With DFT (PBEsol), we obtain for the (100) facet of tetragonal AgZn<sub>2</sub>BO<sub>4</sub> (I-42m, No. 121) (film thickness 4.7 Å) a surface energy σ of 1.38 J/m^2.